We ran rev-vdW-DF2//r2SCAN+rVV10 on AlMe3 adsorbed on a free monolayer of WSe2 (coverage 0.66 per nm², intact) (remark: not checked against measurements; counts from the monomer, though the vapour can be largely dimers) and found that its adsorption energy (negative if bound) is -0.49 eV.